Simulation summary

| formula | space group | system | method | remark | result | experiment |
|---|---|---|---|---|---|---|
| InP | No. 166 | - | PET-MAD-S 1.6 (machine-learned potential) | - | E − E<sub>ZB</sub> 95.70 meV/atom | - |
| Cd<sub>4</sub>SnSe<sub>4</sub>Te | No. 160 | - | DFT-r2SCAN | - | N(E) within ~0.2 eV of E<sub>F</sub> 0.130 states/eV per atom | - |
| In4B2As3Sb3 | C2 | - | DFT-r2SCAN | doubtful: the gap is so narrow that the bands may be inverted | direction-averaged hole mass m<sub>h</sub> (harmonic mean) 0.063 m₀ | - |
| TiSi | No. 65 | - | PET-OMat-S (machine-learned potential) | - | ΔE<sub>f</sub> -0.54 eV per atom | TiSi (orthorhombic, Pnma): formation enthalpy = -39.2 kcal/mol |
| alpha-LiMgP | - | +1% uniaxial strain along [110] | DFT (LDA) | - | energy difference ΔE with respect to the unstrained lattice 0.555 meV/atom; σ<sub>uniaxial</sub> (tensile > 0) 1.073 GPa | - |
| BaSrTi<sub>2</sub>O<sub>6</sub> | No. 38 | - | RPBE | - | ΔE<sub>f</sub> -2.93 eV per atom | - |
| Y<sub>2</sub>C<sub>2</sub>IBr | - | freestanding sheet | DFT (LDA) | - | theoretical electronic band gap 0.00 eV | - |
| Ga<sub>4</sub>P<sub>3</sub>As | No. 8 | +1.5% uniaxial strain along [010] | SCAN | - | average electron effective mass 0.11 m₀ | - |
| K<sub>5</sub>NiAs<sub>2</sub> | No. 194 | - | DFT-PBE | - | cell parameter a 5.763 Å; c 18.92 Å | - |
| SnPbGeSi | No. 25 | -1.5% biaxial strain in the (001) plane | SCAN | - | N(E) within ~0.4 eV of E<sub>F</sub> 0.080 states/eV per atom | - |
| YSeH | No. 187 | +1.2% uniaxial strain along [11-20] | DFT-PBEsol | - | minimum optical phonon frequency ω<sub>min</sub> at the Γ point (imaginary modes negative) 188.7 cm^-1 | - |
| NaMnW2O8 | P2/c | - | PBE+U | - | magnetization M 0.00 μ_B/atom | - |